Computed values

A surface W atom (bonded to 10 W, and to P of the adsorbate; level with the adsorbate-free surface's top heavy atom) beside reacted BuPO3H2 (split into C4H10O2P (on W) and OH (on W)) on bare W(110) (coverage 0.67 per nm²) was studied in RPBE ΔSCF on r2SCAN+rVV10 geometries (remark: its lab check passed, but had no case like this; other products may be lower), where its core-level W 4f7/2 binding energy (from the Fermi level, calibrated to one measured line) equals 30.91 eV and its core-level W 4f7/2 binding-energy shift (relative to the substrate's own line) equals -0.48 eV.
Within HSE06 ΔSCF on r2SCAN+rVV10 geometries, a W atom (in CH3F4W; bonded to 4 F and C, and to O of the surface) of the adsorbed product of the step O-WF5* + AlMe3 → O-WMeF4* + AlMe2F (earlier: WF6 binds at O-H and loses F as HF) on α-cristobalite SiO2(101) with 4.9 single silanols per nm² (coverage 0.61 per nm²) (remark: its lab check passed, but had no case like this; its calibration, in a metal, may not carry over; the product may have lower forms; less sure, as electrons probably drifted into a level that the hole pulls down; functionals disagree widely; less sure for a transition metal in a compound) is found to have a core-level W 4f7/2 binding energy (from the vacuum level of the adsorbate-free surface, calibrated to one measured line) of 43.54 eV.